Within DFT-PBEsol, Cd<sub>3</sub>Hg<sub>2</sub>Te<sub>6</sub>Zn (P3m1) (remark: doubtful: the gap is so narrow that the bands may be crossed or inverted) is found to have a computed smallest direct gap of 0.097 eV.

Within PBE0@PBE, ordered GeSe<sub>0.5</sub>Te<sub>0.5</sub> (R-3m) is found to have a computed smallest direct gap of 0.848 eV.

Within MACE-MPA-0 (machine-learned potential), ReTaYZn (F-43m) is found to have a formation energy of 0.0 eV per atom.

Within DFT-PBEsol, α-Ti (P6<sub>3</sub>/mmc) (remark: without LO-TO splitting) is found to have a highest zone-center phonon frequency of 194 cm⁻¹.